Q: What does DFT-r2SCAN give for melt-quenched amorphous Ti-P-Al (18 at.% P and 17 at.% Al, balance Ti) (remark: a learned potential made the glass)?
A: The harmonic lattice specific heat CV at 500 K is 0.578 J/(g K) and the harmonic lattice specific heat CV at 600 K is 0.586 J/(g K).

Task: estimate the r2SCAN+rVV10 result for glassy SiSrAlZrON (12 at.% Si, 11.1 at.% Sr, 9.9 at.% Al, 9.9 at.% Zr, 32 at.% O and 25.1 at.% N) (remark: a learned potential made the glass).
Answer: harmonic lattice specific heat CV at 500 K 0.636 J/(g K) and harmonic lattice specific heat CV at 600 K 0.665 J/(g K)